Computed values

When ordered Sn0.25Ge0.25Si0.5O2 (space group P2/m, no. 10) (uniaxial [010] strain of +3%) is calculated with SevenNet-0 (machine-learned potential), the volume is 10 Å³/atom.

We ran PBE on In1 La3 Si1 (space group Pm-3m, no. 221) and found that its volume is 37 Å³/atom.